First-principles data

Hf<sub>2</sub>PdCu (No. 123); DFT (r2SCAN); lattice constant a 3.280 Å; lattice parameter c 6.461 Å; mass density 12.59 g cm⁻³; average nearest-neighbor distance 2.813 Å
KNa2VO4 (I-42m), at 7.5 GPa; DFT-PBEsol; lowest zone-center optical phonon frequency (negative if imaginary) 142.2 1/cm